Crystal & Symmetry & Case & Theory & Remark & Result \\
\hline
amorphous In-Ga-Zn oxide (In:Ga:Zn = 1:3:2) & - & Zn atom (bonded to 4 O; 3.37 Å from the defect) at an O vacancy holding one H (charge +1; as H on metal; the missing O was bonded to 2 Ga and 2 Zn; nearest metals Zn at 1.7 Å, Ga at 1.9 Å, Ga at 2.3 Å, Zn at 2.4 Å and Ga at 3.4 Å) & r2SCAN & such values missed their lab check; a learned potential made the glass; the sign means little, as η is near 1 & ⁶⁷Zn NQCC (C_Q) 25.0 MHz; EFG asymmetry parameter η 0.98 \\
gas-phase dissociative ionization e⁻ + In(SiMe3)Cl2 → In(SiMe3)Cl⁺ (rearranged) + Cl + 2 e⁻ & - & - & CCSD(T)//ωB97X-D3(BJ) & not checked against measurements & 0 K thermochemical threshold energy 8.86 eV \\
2H-MoSe2 & P63/mmc & Be on Mo's site, with the pure elements as reservoirs & rev-vdW-DF2 with HSE06 band edges & not checked against measurements & midgap formation energy 3.84 eV; most stable charge state with the Fermi level at midgap -1 e \\
aqueous conversion of [NbO(C2H3O2)(OH)2(H2O)2] (distorted octahedral, singlet, ligand bound by 1 carboxyl O) to [NbO(C2H3O2)(OH)2] (square pyramidal, singlet, ligand bound by 2 carboxyl O) & - & balanced by liquid water; ligand, in any protonation state: acetate & LC-ωPBE-D3(BJ)/SMD//B3LYP-D4 with no outer waters & not checked against measurements & Gibbs energy change under standard-state conditions at 25 °C 0.8 kJ/mol \\
rutile tin(IV) oxide & P4_2/mnm & Zn at the Sn position adjacent to Nb at the Sn position, charge 0, spin 1/2, about Cs symmetry, nucleus: Nb with 6 O at 1.84 to 2.10 Å, part of the defect, 4.91 Å from the atom with the most spin & DD-PBE0 on HSE06 geometries & - & N↑ − N↓ in the atom's Voronoi cell 0.000 electrons \\
cadmium(II) telluride & F-43m & shear plane (111), shear direction [-1-12], remaining stresses zero & r2SCAN & - & Cd-Te bond length (most elongated bond of this type) under a shear strain of 0% 2.838 Å; Cd-Te bond length (most elongated bond of this type) under a shear strain of 1.4% 2.838 Å; Cd-Te bond length (most elongated bond of this type) under a shear strain of 3.5% 2.840 Å; Cd-Te bond length (most elongated bond of this type) under a shear strain of 7% 2.842 Å; Cd-Te bond length (most elongated bond of this type) under a shear strain of 10.5% 2.848 Å; Cd-Te bond length (most elongated bond of this type) under a shear strain of 14% 2.856 Å \\
PF3-precovered Rh(111) (3.0 PF3 per nm²) with adsorbed OOH & - & surface cell area 1.01 nm² & RPBE//rev-vdW-DF2 & the same calculation in rev-vdW-DF2 missed its lab check on clean surfaces; an adsorbed state may be short-lived; a bond is so stretched that an adsorbate may be little more than its pieces; includes a transfer of charge that depends on the cell, and is probably overstated & ΔΔE_ads vs. clean surface (positive = weaker binding) 0.06 eV \\
carbon & Fd-3m & substitutional Be impurity adjacent to a substitutional As impurity, charge 0, spin 1/2, about C3v symmetry, nucleus: As with 3 C at 1.80 Å and 1 Be at 1.89 Å, part of the defect and with the most spin & HSE06 & the isotropic part lacks core polarization; in a test radical the isotropic part was over 25% off the all-electron value & isotropic hyperfine coupling to arsenic-75 1587 MHz; ⁷⁵As anisotropic hyperfine constant b (A∥ = a + 2b) 125 MHz \\
F_O defect in a-Ga-Zn-O (Ga/Zn = 1/1) & - & on a host O site, original nearest neighbours Ga (1.83 Å), Ga (1.88 Å) and Zn (1.99 Å) & DD-PBE0 & a learned potential made the glass; not checked against measurements; one site in one model & Fermi level, counted upwards from the conduction band minimum, at which the ion takes two electrons and parts into a neutral O vacancy and a distant ion (charge +1) -0.28 eV \\
WO2Cl2* → WO2Cl* + Cl* over Si-terminated tetragonal WSi2(112) in the presence of 4.0 N(CH3)2 per nm² & - & surface cell area 1.24 nm² & harmonic transition-state theory on r2SCAN+rVV10//rev-vdW-DF2 & the same calculation in rev-vdW-DF2 missed its lab check on clean surfaces' barriers; the saddle has no imaginary mode on a rigid slab; the surface itself rearranges; the layer rearranges into a higher form than its reference, and a lower one may exist; any barrier to entering the layer is left out; may be too fast, as any rise to the separated fragments isn't counted & log10 of the reactive sticking coefficient at 300 °C, neglecting site blocking by the layer 0.0 \\
clean m-HfO2(001) & - & Si atom (bonded to 3 C and Cl) of intact adsorbed SiMe3Cl, surface coverage 0.95 nm⁻² & PBEsol ΔSCF on r2SCAN+rVV10 geometries & not checked against measurements; the surface is metastable, as it has a lower form; at best metastable, as a reacted form is lower; a bond of the surface opens & Si 2p3/2 BE shift referenced to Si attached to 3 C and one Cl in chlorotrimethylsilane vapor 0.52 eV \\
one nitrogen atom introduced into the amorphous Ta50N32O18 structure & - & in one cell, at the highest saddle of the easiest endless path, with nearby atoms Ta 1.95, Ta 1.96, Ta 2.02, Ta 2.15 Å away & r2SCAN & a learned potential made the glass; no mode is imaginary here, as the unstable one also moves the host & nitrogen vibrational wavenumber in the fixed host (lowest of three modes) 411 cm-1; N vibrational frequency (host atoms fixed, middle of three modes) 656 cm-1; nitrogen vibrational wavenumber in the fixed host (highest of three modes) 803 cm-1 \\
amorphous indium gallium oxide with an atomic In:Ga ratio of 3:1 & - & In atom (bonded to 5 O; to 6 O without the defect; 2.51 Å from the defect) at an O vacancy holding two H (charge +2; as one H on metal and a hydroxyl; the missing O was bonded to 4 In; nearest metals In at 2.2 Å, In at 2.2 Å, In at 2.2 Å, In at 2.7 Å and In at 3.8 Å) & r2SCAN & such values missed their lab check, which had only other elements; a learned potential made the glass & nuclear quadrupole interaction constant C_Q(¹¹⁵In) 302 MHz; EFG asymmetry parameter η 0.33 \\
β-Si3N4 & P63/m & Pd on Si's site, charge 0, spin 1, about C1 symmetry, nucleus: Si with 4 N at 1.71 to 1.75 Å, 2.89 Å from the atom with the most spin & HSE06 & the ground state is unsure; the isotropic part lacks core polarization & ²⁹Si HFC Axx (principal value of smallest magnitude) 5.62 MHz; median-magnitude eigenvalue of A(²⁹Si) 6.92 MHz; silicon-29 hyperfine interaction along the principal axis of strongest coupling 7.00 MHz \\
MgZn7Se8 & F-43m & Ge at the Se position, ordered alloy, 16e Wyckoff site, 4-fold Zn coordination, average bond length 2.47 Å & DD-RSH-CAM & - & FWHM at 300 K of the luminescence from hole capture by a centre of charge -1 0.37 eV \\
TaC & Fm-3m & P trapped at a vacancy of Ta, P next to 3 C, including the vacancy's formation, P taken from P2 gas, removed Ta referred to the pure element & r2SCAN+rVV10 on rescaled r2SCAN geometries & not checked against measurements & dissolution energy neglecting zero-point vibrations 3.54 eV; energy of dissolution (r2SCAN ZPVE included) 3.57 eV \\